Computed values

| compound | case | functional | remark | result |
|---|---|---|---|---|
| gaseous Sn(hmds)2 | name: bis(bis(trimethylsilyl)amido)tin | binary-encounter-Bethe (BEB) theory on G0W0 levels//ωB97X-D3(BJ) | not checked against measurements | total electron-impact ionization cross section Q_ion(10 eV) 0.748 Å²; total electron-impact ionization cross section Q_ion(12 eV) 3.11 Å²; total electron-impact ionization cross section Q_ion(15 eV) 10.0 Å²; total electron-impact ionization cross section Q_ion(20 eV) 25.2 Å²; total electron-impact ionization cross section Q_ion(30 eV) 45.4 Å²; total electron-impact ionization cross section Q_ion(50 eV) 60.1 Å² |
| gaseous AlMe(NMe2)2 | name: bis(dimethylamido)(methyl)aluminium | binary-encounter-Bethe (BEB) theory on G0W0 levels//ωB97X-D3(BJ) | not checked against measurements | total electron-impact ionization cross section Q_ion(10 eV) 0.558 Å²; total electron-impact ionization cross section Q_ion(12 eV) 1.45 Å²; total electron-impact ionization cross section Q_ion(15 eV) 3.74 Å²; total electron-impact ionization cross section Q_ion(20 eV) 9.12 Å²; total electron-impact ionization cross section Q_ion(30 eV) 16.8 Å²; total electron-impact ionization cross section Q_ion(50 eV) 22.8 Å² |
| gaseous TeH(NHtBu) | name: (tert-butylamido)hydridotellurium | binary-encounter-Bethe (BEB) theory on Hartree-Fock orbitals with an ωB97M-V threshold | not checked against measurements | total electron-impact ionization cross section Q_ion(10 eV) 0.582 Å²; total electron-impact ionization cross section Q_ion(12 eV) 1.45 Å²; total electron-impact ionization cross section Q_ion(15 eV) 3.30 Å²; total electron-impact ionization cross section Q_ion(20 eV) 7.28 Å²; total electron-impact ionization cross section Q_ion(30 eV) 12.9 Å²; total electron-impact ionization cross section Q_ion(50 eV) 17.3 Å² |
| gaseous TiCp2Cl2 | name: dichlorobis(cyclopentadienyl)titanium | binary-encounter-Bethe (BEB) theory on G0W0 levels//ωB97X-D3(BJ) | not checked against measurements | total electron-impact ionization cross section Q_ion(10 eV) 0.589 Å²; total electron-impact ionization cross section Q_ion(12 eV) 2.61 Å²; total electron-impact ionization cross section Q_ion(15 eV) 6.89 Å²; total electron-impact ionization cross section Q_ion(20 eV) 14.5 Å²; total electron-impact ionization cross section Q_ion(30 eV) 25.3 Å²; total electron-impact ionization cross section Q_ion(50 eV) 33.6 Å² |
| gaseous TaCl4(OPh) | name: tetrachloro(phenoxo)tantalum | binary-encounter-Bethe (BEB) theory on G0W0 levels//ωB97X-D3(BJ) | not checked against measurements | total electron-impact ionization cross section Q_ion(10 eV) 0.170 Å²; total electron-impact ionization cross section Q_ion(12 eV) 1.03 Å²; total electron-impact ionization cross section Q_ion(15 eV) 4.77 Å²; total electron-impact ionization cross section Q_ion(20 eV) 12.4 Å²; total electron-impact ionization cross section Q_ion(30 eV) 22.8 Å²; total electron-impact ionization cross section Q_ion(50 eV) 31.2 Å² |
| gaseous RhBr(CO)3 | name: bromotricarbonylrhodium | binary-encounter-Bethe (BEB) theory on Hartree-Fock orbitals with an ωB97M-V threshold | not checked against measurements | total electron-impact ionization cross section Q_ion(10 eV) 0.136 Å² |
| gaseous AlMe3(NMe3) | name: trimethyl(trimethylamine)aluminium | binary-encounter-Bethe (BEB) theory on G0W0 levels//ωB97X-D3(BJ) | not checked against measurements | total electron-impact ionization cross section Q_ion(10 eV) 0.294 Å²; total electron-impact ionization cross section Q_ion(12 eV) 1.17 Å²; total electron-impact ionization cross section Q_ion(15 eV) 3.79 Å²; total electron-impact ionization cross section Q_ion(20 eV) 9.50 Å²; total electron-impact ionization cross section Q_ion(30 eV) 17.7 Å²; total electron-impact ionization cross section Q_ion(50 eV) 23.9 Å² |
| gaseous ZnMe2(PH3) | name: dimethyl(phosphine)zinc | binary-encounter-Bethe (BEB) theory on G0W0 levels//ωB97X-D3(BJ) | not checked against measurements | total electron-impact ionization cross section Q_ion(10 eV) 0.163 Å²; total electron-impact ionization cross section Q_ion(12 eV) 0.760 Å²; total electron-impact ionization cross section Q_ion(15 eV) 2.43 Å²; total electron-impact ionization cross section Q_ion(20 eV) 5.88 Å²; total electron-impact ionization cross section Q_ion(30 eV) 10.7 Å²; total electron-impact ionization cross section Q_ion(50 eV) 14.3 Å² |
| gaseous Al(NMe2)3 | name: tris(dimethylamido)aluminium | binary-encounter-Bethe (BEB) theory on G0W0 levels//ωB97X-D3(BJ) | not checked against measurements | total electron-impact ionization cross section Q_ion(10 eV) 0.859 Å²; total electron-impact ionization cross section Q_ion(12 eV) 1.98 Å²; total electron-impact ionization cross section Q_ion(15 eV) 4.68 Å²; total electron-impact ionization cross section Q_ion(20 eV) 11.1 Å²; total electron-impact ionization cross section Q_ion(30 eV) 20.5 Å²; total electron-impact ionization cross section Q_ion(50 eV) 27.8 Å² |
| gaseous Si(OH)2(OMe) | name: dihydroxo(methoxo)silicon | binary-encounter-Bethe (BEB) theory on G0W0 levels//ωB97X-D3(BJ) | not checked against measurements | total electron-impact ionization cross section Q_ion(10 eV) 0.178 Å²; total electron-impact ionization cross section Q_ion(12 eV) 0.411 Å²; total electron-impact ionization cross section Q_ion(15 eV) 1.35 Å²; total electron-impact ionization cross section Q_ion(20 eV) 3.60 Å²; total electron-impact ionization cross section Q_ion(30 eV) 7.22 Å²; total electron-impact ionization cross section Q_ion(50 eV) 10.5 Å² |
| gaseous As(OEt)3 | name: triethoxyarsine | binary-encounter-Bethe (BEB) theory on G0W0 levels//ωB97X-D3(BJ) | not checked against measurements | total electron-impact ionization cross section Q_ion(10 eV) 0.0349 Å²; total electron-impact ionization cross section Q_ion(12 eV) 0.665 Å²; total electron-impact ionization cross section Q_ion(15 eV) 2.98 Å²; total electron-impact ionization cross section Q_ion(20 eV) 8.60 Å²; total electron-impact ionization cross section Q_ion(30 eV) 17.2 Å²; total electron-impact ionization cross section Q_ion(50 eV) 24.6 Å² |
| gaseous TaCl2 | name: tantalum dichloride | binary-encounter-Bethe (BEB) theory on Hartree-Fock orbitals with an ωB97M-V threshold | not checked against measurements; a ground state's spin is unsure | total electron-impact ionization cross section Q_ion(10 eV) 0.413 Å²; total electron-impact ionization cross section Q_ion(12 eV) 0.969 Å²; total electron-impact ionization cross section Q_ion(15 eV) 2.49 Å² |
| gaseous InI2 | name: indium diiodide | binary-encounter-Bethe (BEB) theory on G0W0 levels//ωB97X-D3(BJ) | not checked against measurements | total electron-impact ionization cross section Q_ion(10 eV) 0.348 Å²; total electron-impact ionization cross section Q_ion(12 eV) 2.39 Å²; total electron-impact ionization cross section Q_ion(15 eV) 5.51 Å²; total electron-impact ionization cross section Q_ion(20 eV) 9.30 Å²; total electron-impact ionization cross section Q_ion(30 eV) 13.4 Å²; total electron-impact ionization cross section Q_ion(50 eV) 15.7 Å² |
| gaseous As2H4 | name: diarsane | binary-encounter-Bethe (BEB) theory on G0W0 levels//ωB97X-D3(BJ) | not checked against measurements | total electron-impact ionization cross section Q_ion(10 eV) 0.237 Å²; total electron-impact ionization cross section Q_ion(12 eV) 0.924 Å²; total electron-impact ionization cross section Q_ion(15 eV) 2.82 Å²; total electron-impact ionization cross section Q_ion(20 eV) 5.50 Å²; total electron-impact ionization cross section Q_ion(30 eV) 8.71 Å²; total electron-impact ionization cross section Q_ion(50 eV) 10.4 Å² |
| gaseous MgEtCl | name: chloro(ethyl)magnesium | binary-encounter-Bethe (BEB) theory on G0W0 levels//ωB97X-D3(BJ) | not checked against measurements | total electron-impact ionization cross section Q_ion(10 eV) 0.104 Å²; total electron-impact ionization cross section Q_ion(12 eV) 0.619 Å²; total electron-impact ionization cross section Q_ion(15 eV) 2.46 Å²; total electron-impact ionization cross section Q_ion(20 eV) 5.64 Å²; total electron-impact ionization cross section Q_ion(30 eV) 9.68 Å²; total electron-impact ionization cross section Q_ion(50 eV) 12.5 Å² |
| gaseous Ru(OH)2 | name: dihydroxoruthenium | binary-encounter-Bethe (BEB) theory on G0W0 levels//ωB97X-D3(BJ) | not checked against measurements | total electron-impact ionization cross section Q_ion(10 eV) 0.127 Å²; total electron-impact ionization cross section Q_ion(12 eV) 0.650 Å²; total electron-impact ionization cross section Q_ion(15 eV) 2.00 Å²; total electron-impact ionization cross section Q_ion(20 eV) 4.20 Å²; total electron-impact ionization cross section Q_ion(30 eV) 7.10 Å²; total electron-impact ionization cross section Q_ion(50 eV) 9.60 Å² |
| gaseous SnMe3(NH2) | name: amidotrimethyltin | binary-encounter-Bethe (BEB) theory on G0W0 levels//ωB97X-D3(BJ) | not checked against measurements | total electron-impact ionization cross section Q_ion(10 eV) 0.124 Å²; total electron-impact ionization cross section Q_ion(12 eV) 0.874 Å²; total electron-impact ionization cross section Q_ion(15 eV) 2.67 Å²; total electron-impact ionization cross section Q_ion(20 eV) 6.76 Å²; total electron-impact ionization cross section Q_ion(30 eV) 12.3 Å²; total electron-impact ionization cross section Q_ion(50 eV) 16.3 Å² |
| gaseous MoBr2(CO)4 | name: dibromotetracarbonylmolybdenum | binary-encounter-Bethe (BEB) theory on G0W0 levels//ωB97X-D3(BJ) | not checked against measurements | total electron-impact ionization cross section Q_ion(10 eV) 0.491 Å²; total electron-impact ionization cross section Q_ion(12 eV) 2.21 Å²; total electron-impact ionization cross section Q_ion(15 eV) 5.37 Å²; total electron-impact ionization cross section Q_ion(20 eV) 10.5 Å²; total electron-impact ionization cross section Q_ion(30 eV) 18.4 Å²; total electron-impact ionization cross section Q_ion(50 eV) 24.5 Å² |
| gaseous Sn(nBu)Cl2 | name: butyldichlorotin | binary-encounter-Bethe (BEB) theory on G0W0 levels//ωB97X-D3(BJ) | not checked against measurements | total electron-impact ionization cross section Q_ion(10 eV) 0.158 Å²; total electron-impact ionization cross section Q_ion(12 eV) 0.720 Å²; total electron-impact ionization cross section Q_ion(15 eV) 3.69 Å²; total electron-impact ionization cross section Q_ion(20 eV) 9.22 Å²; total electron-impact ionization cross section Q_ion(30 eV) 16.7 Å²; total electron-impact ionization cross section Q_ion(50 eV) 22.1 Å² |
| gaseous Ti(GeH3)(NMe2)3 | name: tris(dimethylamido)(germyl)titanium | binary-encounter-Bethe (BEB) theory on G0W0 levels//ωB97X-D3(BJ) | not checked against measurements | total electron-impact ionization cross section Q_ion(10 eV) 1.12 Å²; total electron-impact ionization cross section Q_ion(12 eV) 3.05 Å²; total electron-impact ionization cross section Q_ion(15 eV) 6.96 Å²; total electron-impact ionization cross section Q_ion(20 eV) 15.0 Å²; total electron-impact ionization cross section Q_ion(30 eV) 26.0 Å²; total electron-impact ionization cross section Q_ion(50 eV) 34.3 Å² |
| gaseous YCl2(NEt2) | name: dichloro(diethylamido)yttrium | binary-encounter-Bethe (BEB) theory on Hartree-Fock orbitals with an ωB97M-V threshold | not checked against measurements | total electron-impact ionization cross section Q_ion(10 eV) 0.375 Å²; total electron-impact ionization cross section Q_ion(12 eV) 0.831 Å²; total electron-impact ionization cross section Q_ion(15 eV) 3.31 Å²; total electron-impact ionization cross section Q_ion(20 eV) 8.33 Å²; total electron-impact ionization cross section Q_ion(30 eV) 15.4 Å²; total electron-impact ionization cross section Q_ion(50 eV) 21.4 Å² |
| gaseous AlMe2(acac) | name: (acetylacetonato)dimethylaluminium | binary-encounter-Bethe (BEB) theory on G0W0 levels//ωB97X-D3(BJ) | not checked against measurements | total electron-impact ionization cross section Q_ion(10 eV) 0.184 Å²; total electron-impact ionization cross section Q_ion(12 eV) 0.986 Å²; total electron-impact ionization cross section Q_ion(15 eV) 3.31 Å²; total electron-impact ionization cross section Q_ion(20 eV) 8.75 Å²; total electron-impact ionization cross section Q_ion(30 eV) 16.8 Å²; total electron-impact ionization cross section Q_ion(50 eV) 23.4 Å² |
| gaseous Mg(OH)(OiPr) | name: hydroxo(isopropoxo)magnesium | binary-encounter-Bethe (BEB) theory on G0W0 levels//ωB97X-D3(BJ) | not checked against measurements | total electron-impact ionization cross section Q_ion(10 eV) 0.0595 Å²; total electron-impact ionization cross section Q_ion(12 eV) 0.619 Å²; total electron-impact ionization cross section Q_ion(15 eV) 2.25 Å²; total electron-impact ionization cross section Q_ion(20 eV) 5.69 Å²; total electron-impact ionization cross section Q_ion(30 eV) 10.6 Å²; total electron-impact ionization cross section Q_ion(50 eV) 14.6 Å² |
| gaseous InCl2(NiPr2) | name: dichloro(diisopropylamido)indium | binary-encounter-Bethe (BEB) theory on G0W0 levels//ωB97X-D3(BJ) | not checked against measurements | total electron-impact ionization cross section Q_ion(10 eV) 0.224 Å²; total electron-impact ionization cross section Q_ion(12 eV) 0.838 Å²; total electron-impact ionization cross section Q_ion(15 eV) 4.11 Å²; total electron-impact ionization cross section Q_ion(20 eV) 11.0 Å²; total electron-impact ionization cross section Q_ion(30 eV) 20.8 Å²; total electron-impact ionization cross section Q_ion(50 eV) 28.8 Å² |